Computed values

4H-silicon carbide, fluorine interstitial next to vanadium incorporated on the silicon sublattice, 4H polytype, charge 0, on the Si site with 4 C at 1.89 to 1.90 Å, atom: C with 3 Si at 1.86 to 1.93 Å, 1 V at 1.97 Å and 1 F at 2.28 Å, 2.0 Å from the defect
functional: DFT (r2SCAN)
QTAIM atomic charge of C in the ground state: -2.27 e
defect-induced change in the Bader charge on carbon: 0.46 e

Ir(111)-(2×2)-O (θ = 1/4, fcc sites), C atom (bonded to 3 H and C) of intact adsorbed HNEtMe, at a coverage of 0.98/nm²
functional: r2SCAN on r2SCAN+rVV10 geometries
atoms-in-molecules (AIM) charge on C in the ground state: 0.07 e

α-cristobalite SiO2(101) with 4.9 single silanols per nm², C atom (in C4H12NO3Si; bonded to N and 3 C) of the adsorbed product of the step O-SiH2(NHtBu)* + O3 → O-SiH(NHtBu)(OOOH)* (earlier: SiH2(NHtBu)2 binds at O-H and loses NHtBu as tBuNH2), coverage 0.61 per nm²
functional: r2SCAN on r2SCAN+rVV10 geometries
remark: the product may have lower forms
atoms-in-molecules (AIM) charge on C in the ground state: 0.38 e
Bader charge of C with the core hole (hole charge included): -0.70 e
Bader electrons gained by the adsorbate upon core-hole creation (overestimates the charge transfer): 0.09

clean Ru(0001), C atom (in C3H9Si; bonded to 3 H and Si) of the adsorbed product of the step SiMe3(NMe2) → SiMe3* + NMe2*, at a coverage of 0.99/nm²
functional: r2SCAN on r2SCAN+rVV10 geometries
remark: the product may have lower forms
atoms-in-molecules (AIM) charge on C in the ground state: -0.66 e
Bader charge of C with the core hole (hole charge included): -1.37 e
Bader electrons gained by the adsorbate upon core-hole creation (overestimates the charge transfer): 0.62

bare Rh(111), C atom (bonded to H and 2 C, and to Rh of the surface; one of 4 alike) of intact adsorbed RuCp2, coverage 1.01 per nm²
functional: r2SCAN on r2SCAN+rVV10 geometries
remark: partly dissociated, with a bond stretched by over 18%; at best metastable, as a reacted form is lower
atoms-in-molecules (AIM) charge on C in the ground state: -0.10 e
Bader charge of C with the core hole (hole charge included): -1.09 e
Bader electrons gained by the adsorbate upon core-hole creation (overestimates the charge transfer): 0.93
max–min spread in initial-state C 1s chemical shifts among like atoms: 0.50 eV

clean anatase TiO<sub>2</sub>(101), C atom (bonded to 3 H and C) of intact adsorbed EtOH, at a coverage of 0.86/nm²
functional: r2SCAN on r2SCAN+rVV10 geometries
atoms-in-molecules (AIM) charge on C in the ground state: 0.08 e
Bader charge of C with the core hole (hole charge included): -1.10 e
Bader electrons gained by the adsorbate upon core-hole creation (overestimates the charge transfer): 0.08

a-Si<sub>3</sub>N<sub>4</sub> surface at coverages of 4.3 nm⁻² for NH<sub>2</sub> and 4.3 nm⁻² for NH, C atom (in a molecule with no bond to the surface; bonded to 3 H and C) of intact adsorbed acetic acid, at a coverage of 0.86/nm²
functional: r2SCAN on r2SCAN+rVV10 geometries
remark: one small patch, and a learned potential made the glass; the surface is metastable, as it has a lower form
atoms-in-molecules (AIM) charge on C in the ground state: -0.02 e
Bader charge of C with the core hole (hole charge included): -1.12 e
Bader electrons gained by the adsorbate upon core-hole creation (overestimates the charge transfer): 0.11

additional C atom in a-Ti<sub>42</sub>C<sub>17</sub>N<sub>41</sub>, in one cell, at the most stable site, with nearby atoms N 1.33, C 1.45, Ti 2.11, Ti 2.38, Ti 2.60, Ti 2.67 Å away
functional: DFT (r2SCAN)
remark: a most stable site has a host atom moved to another place, and a lower one may have been missed; a learned potential made the glass
Bader atomic charge q(C): 0.02 e
approximate partial atomic volume of carbon: 2.1 Å3
maximum host-atom displacement d<sub>max</sub> (found for nitrogen): 1.66 Å

monoclinic gallium oxide, tin–carbon defect pair (Sn<sub>Ga</sub>–C<sub>O</sub>), charge -1, on the O site with 4 Ga at 1.87 to 2.07 Å and the Ga site with 6 O at 1.94 to 2.07 Å, atom: C with 3 Ga at 1.88 to 1.97 Å and 1 Sn at 2.06 Å, part of the defect
functional: DFT (r2SCAN)
QTAIM atomic charge of C in the ground state: -1.52 e

bare, unpassivated (110) In<sub>0.5</sub>Ga<sub>0.5</sub>As, C atom (bonded to H and 2 C) of intact adsorbed acetylacetone (enol), at a coverage of 0.69/nm²
functional: r2SCAN on r2SCAN+rVV10 geometries
remark: the alloy is an ordered stand-in
atoms-in-molecules (AIM) charge on C in the ground state: 0.09 e

AlN(0001), with OH on three in four of the top Al atoms and H2O on the rest, C atom (bonded to 3 H and N; one of 8 alike) of intact adsorbed Hf(NMe2)4, coverage 1.00 per nm²
functional: r2SCAN on r2SCAN+rVV10 geometries
remark: the slab has an unscreened polarization field; the surface is metastable, as it has a lower form; at best metastable, as a reacted form is lower
atoms-in-molecules (AIM) charge on C in the ground state: 0.37 e
Bader charge of C with the core hole (hole charge included): -0.77 e
Bader electrons gained by the adsorbate upon core-hole creation (overestimates the charge transfer): 0.09
max–min spread in initial-state C 1s chemical shifts among like atoms: 0.48 eV

clean Cu(111), C atom (bonded to O and Co; one of 2 alike) of intact adsorbed Co2(CO)8, at a coverage of 1.14/nm²
functional: r2SCAN on r2SCAN+rVV10 geometries
remark: at best metastable, as a reacted form is lower
atoms-in-molecules (AIM) charge on C in the ground state: 1.07 e

clean Re(0001), C atom (in C2H6N; bonded to 3 H and N; one of 2 alike) of the adsorbed product of the step SiMe3(NMe2) → SiMe3* + NMe2*, at a coverage of 0.95/nm²
functional: r2SCAN on r2SCAN+rVV10 geometries
remark: the product may have lower forms
atoms-in-molecules (AIM) charge on C in the ground state: 0.36 e
Bader charge of C with the core hole (hole charge included): -0.75 e
Bader electrons gained by the adsorbate upon core-hole creation (overestimates the charge transfer): 0.55

OH-terminated m-HfO<sub>2</sub>(-111) (terminal OH: 2.3 nm⁻², bridging OH: 2.3 nm⁻²), C atom (bonded to H and 2 C) of intact adsorbed 2,2,6,6-tetramethyl-3,5-heptanedione (enol), at a coverage of 0.57/nm²
functional: r2SCAN on r2SCAN+rVV10 geometries
remark: at best metastable, as a reacted form is lower
atoms-in-molecules (AIM) charge on C in the ground state: 0.16 e
Bader charge of C with the core hole (hole charge included): -1.25 e
Bader electrons gained by the adsorbate upon core-hole creation (overestimates the charge transfer): 0.12

bare, unpassivated (110) InP, C atom (in C6H18N3Ti; bonded to 3 H and N; one of 6 alike) of the adsorbed product of the step Ti(NMe2)4 → Ti(NMe2)3* + NMe2*, at a coverage of 0.68/nm²
functional: r2SCAN on r2SCAN+rVV10 geometries
remark: the product may have lower forms
atoms-in-molecules (AIM) charge on C in the ground state: 0.29 e
Bader charge of C with the core hole (hole charge included): -0.79 e
Bader electrons gained by the adsorbate upon core-hole creation (overestimates the charge transfer): 0.22
max–min spread in initial-state C 1s chemical shifts among like atoms: 0.60 eV

clean W(110), C atom (bonded to N and 2 C, and to W of the surface; C-N 1.41 Å, C-C 1.42 to 1.45 Å, C-surface W 2.20 Å) of intact adsorbed benzotriazole, at a coverage of 0.88/nm²
functional: r2SCAN on r2SCAN+rVV10 geometries
atoms-in-molecules (AIM) charge on C in the ground state: 0.22 e
Bader charge of C with the core hole (hole charge included): -0.88 e
Bader electrons gained by the adsorbate upon core-hole creation (overestimates the charge transfer): 0.92

Ta<sub>4</sub>N<sub>3</sub> [I4/mmm], carbon trapped by the nitrogen vacancy, energetically most favorable N site, C adjacent to 6 Ta
functional: DFT (r2SCAN)
q<sub>Bader</sub>(C): -2.05 e
V<sub>Bader</sub>(C): 10.5 Å3

clean monoclinic ZrO<sub>2</sub>(-111) surface, C atom (bonded to 3 H and O) of intact adsorbed SiMe3(OMe), at a coverage of 0.75/nm²
functional: r2SCAN on r2SCAN+rVV10 geometries
remark: at best metastable, as a reacted form is lower
atoms-in-molecules (AIM) charge on C in the ground state: 0.42 e
Bader charge of C with the core hole (hole charge included): -0.61 e
Bader electrons gained by the adsorbate upon core-hole creation (overestimates the charge transfer): 0.10

bare Si(111), with adatoms and rest atoms (2×2), C atom (bonded to 3 H and C; one of 2 alike) of intact adsorbed acetylacetone (enol), coverage 0.65 per nm²
functional: r2SCAN on r2SCAN+rVV10 geometries
remark: the real surface's full reconstruction is left out; at best metastable, as a reacted form is lower
atoms-in-molecules (AIM) charge on C in the ground state: 0.02 e
Bader charge of C with the core hole (hole charge included): -1.11 e
Bader electrons gained by the adsorbate upon core-hole creation (overestimates the charge transfer): 0.25
max–min spread in initial-state C 1s chemical shifts among like atoms: 0.13 eV

bare, unpassivated (111) Cu<sub>2</sub>O, C atom (bonded to 3 H and C; one of 2 alike) of intact adsorbed acetylacetone (enol), at a coverage of 0.81/nm²
functional: r2SCAN on r2SCAN+rVV10 geometries
remark: another termination may be more stable; the surface is metastable, as it has a lower form; includes a rearrangement of the slab
atoms-in-molecules (AIM) charge on C in the ground state: -0.03 e
Bader charge of C with the core hole (hole charge included): -1.14 e
Bader electrons gained by the adsorbate upon core-hole creation (overestimates the charge transfer): 0.17
max–min spread in initial-state C 1s chemical shifts among like atoms: 0.26 eV

clean (0001) surface of hexagonal La<sub>2</sub>O<sub>3</sub>, C atom (bonded to 3 H and C) of intact adsorbed acetic acid, at a coverage of 0.83/nm²
functional: r2SCAN on r2SCAN+rVV10 geometries
remark: at best metastable, as a reacted form is lower; a little less sure, as it converged slowly
Bader charge of C with the core hole (hole charge included): -1.08 e
Bader electrons gained by the adsorbate upon core-hole creation (overestimates the charge transfer): 0.20

additional C atom in a-Ta<sub>50</sub>Si<sub>20</sub>N<sub>30</sub>, single model cell, deepest site, distances to Ta of 2.16, 2.19, 2.21, 2.21, 2.26, 2.76 Å
functional: DFT (r2SCAN)
remark: a most stable site has a host atom moved to another place, and a lower one may have been missed; a learned potential made the glass
Bader atomic charge q(C): -1.90 e
approximate partial atomic volume of carbon: 6.5 Å3
maximum host-atom displacement d<sub>max</sub> (found for nitrogen): 3.14 Å

bare α-Al2O3(1-102), C atom (bonded to O and 2 C; one of 2 alike) of intact adsorbed acetylacetone (enol), coverage 0.82 per nm²
functional: r2SCAN on r2SCAN+rVV10 geometries
remark: at best metastable, as a reacted form is lower
atoms-in-molecules (AIM) charge on C in the ground state: 0.40 e
max–min spread in initial-state C 1s chemical shifts among like atoms: 0.25 eV

bare (001) surface of C54-TiSi<sub>2</sub>, C atom (bonded to O and Mo, and to Ti of the surface) of intact adsorbed Mo(CO)6, at a coverage of 0.64/nm²
functional: r2SCAN on r2SCAN+rVV10 geometries
remark: the thin slab distorts; the surface is metastable, as it has a lower form; at best metastable, as a reacted form is lower
atoms-in-molecules (AIM) charge on C in the ground state: 0.51 e
Bader charge of C with the core hole (hole charge included): -0.14 e
Bader electrons gained by the adsorbate upon core-hole creation (overestimates the charge transfer): 0.93

titanium nitride [Fm-3m], carbon interstitial (C<sub>i</sub>), non-ground-state site, C occupying an N site and displacing its N, CN 1 (N), host N off lattice sites, d = 0.44 Å to nearest ideal N site
functional: DFT (r2SCAN)
q<sub>Bader</sub>(C): -0.56 e
V<sub>Bader</sub>(C): 8.3 Å3

bare, unpassivated (110) RuAl, C atom (bonded to H and 2 C) of intact adsorbed NiCp2, at a coverage of 1.00/nm²
functional: r2SCAN on r2SCAN+rVV10 geometries
remark: partly dissociated, with a bond stretched by over 18%
atoms-in-molecules (AIM) charge on C in the ground state: -0.11 e
Bader charge of C with the core hole (hole charge included): -1.24 e
Bader electrons gained by the adsorbate upon core-hole creation (overestimates the charge transfer): 0.81

Ge(100)-(2×1), with one OH and one H on each dimer, and every OH on the same side of the row, C atom (in C5H2F6O2; bonded to H and 2 C) of reacted hexafluoroacetylacetone (enol) (turned into C5H3F6O3 (with OH from the slab, on Ge)), coverage 0.78 per nm²
functional: r2SCAN on r2SCAN+rVV10 geometries
remark: other products may be lower
atoms-in-molecules (AIM) charge on C in the ground state: -0.04 e
Bader charge of C with the core hole (hole charge included): -1.19 e
Bader electrons gained by the adsorbate upon core-hole creation (overestimates the charge transfer): 0.18

(2×1)-reconstructed Si<sub>0.5</sub>Ge<sub>0.5</sub>(100) with each dimer atom capped by a single H, C atom (in C4H10AlO; bonded to 3 H and C; one of 2 alike) of the adsorbed product of the step Si-H* + AlMe2(OiPr) → Si-AlMe(OiPr)* + CH4, at a coverage of 0.82/nm²
functional: r2SCAN on r2SCAN+rVV10 geometries
remark: one random arrangement of the alloy; the product may have lower forms
atoms-in-molecules (AIM) charge on C in the ground state: 0.01 e
Bader charge of C with the core hole (hole charge included): -1.11 e
Bader electrons gained by the adsorbate upon core-hole creation (overestimates the charge transfer): 0.11

clean Pt(111), C atom (bonded to H, O and 2 C) of intact adsorbed iPrOH, at a coverage of 0.94/nm²
functional: r2SCAN on r2SCAN+rVV10 geometries
atoms-in-molecules (AIM) charge on C in the ground state: 0.43 e
Bader charge of C with the core hole (hole charge included): -0.63 e
Bader electrons gained by the adsorbate upon core-hole creation (overestimates the charge transfer): 0.36

(0001) face of wurtzite-structure ZnO after hydroxylation, carrying 5.6 OH bridges per nm², C atom (in C2H5Zn; bonded to 2 H, C and Zn) of reacted ZnEt2 (split into C2H5Zn (on O) and C2H5 (on Zn)), at a coverage of 0.92/nm²
functional: r2SCAN on r2SCAN+rVV10 geometries
remark: the slab has an unscreened polarization field; other products may be lower
atoms-in-molecules (AIM) charge on C in the ground state: -0.28 e
Bader charge of C with the core hole (hole charge included): -1.12 e
Bader electrons gained by the adsorbate upon core-hole creation (overestimates the charge transfer): 0.22

clean Ti(0001), C atom (in C6H5CoO; bonded to H, 2 C and Co; one of 4 alike) of the adsorbed product of the step CoCp(CO)2 → Co(C5H5)(CO)* + CO*, at a coverage of 0.84/nm²
functional: r2SCAN on r2SCAN+rVV10 geometries
remark: the product may have lower forms
atoms-in-molecules (AIM) charge on C in the ground state: -0.12 e
Bader charge of C with the core hole (hole charge included): -1.24 e
Bader electrons gained by the adsorbate upon core-hole creation (overestimates the charge transfer): 0.66
max–min spread in initial-state C 1s chemical shifts among like atoms: 0.14 eV

bare, unpassivated (10-10) GaN, C atom (bonded to H, 2 C and Co; one of 5 alike) of intact adsorbed CoCp(CO)2, at a coverage of 1.01/nm²
functional: r2SCAN on r2SCAN+rVV10 geometries
atoms-in-molecules (AIM) charge on C in the ground state: -0.11 e
Bader charge of C with the core hole (hole charge included): -1.24 e
Bader electrons gained by the adsorbate upon core-hole creation (overestimates the charge transfer): 0.31
max–min spread in initial-state C 1s chemical shifts among like atoms: 0.22 eV